Computed values

## In2Ag4Gd (space group I4/mmm, no. 139)
r²SCAN results
E_f: -0.19 eV/atom